Calculated properties

According to r2SCAN+rVV10, a shorted capacitor of polar (Pca21) Hf0.5Zr0.5O2 (001) between Mo(110) electrodes (8 cation planes thick, ordered alloy, bcc Mo strained to fit the film, abrupt single-domain model, polarization counted from cubic fluorite, with Ta in place of all the outermost cations and 1/2 O added for each outermost cation at its top interface, polarized away from the top interface, at the interface that the polarization points toward) (remark: not checked against measurements; the film reconstructed here) has an area-normalised count of contacts from film oxygen to electrode molybdenum of 12.6 per nm², a shortest distance from a film oxygen atom to an electrode molybdenum atom of 2.09 angstrom, an average length of interfacial contacts between O atoms of the film and Mo atoms of the electrode of 2.19 angstrom, an area-normalised count of contacts from film zirconium to electrode molybdenum of 13.9 per nm², a shortest distance from a film zirconium atom to an electrode molybdenum atom of 2.79 angstrom and an average length of interfacial contacts between Zr atoms of the film and Mo atoms of the electrode of 3.17 angstrom.